Computed values

When Ba2La2NiTe2O12 (01-12) (R-3, No. 148) (top layer LaO, then O) is calculated with r2SCAN+U, the outward displacement of the outermost La atoms relative to the slab centre is -0.16 Å and the outward displacement of the outermost O atoms relative to the slab centre is -0.23 Å.
We ran r2SCAN on Fe interstitial migration in monoclinic HfO2 (q = 0, unpaired electrons: 2) (remark: this method missed its lab check) and found that its E_mig (within the (1 0 0) plane) is 2.36 eV.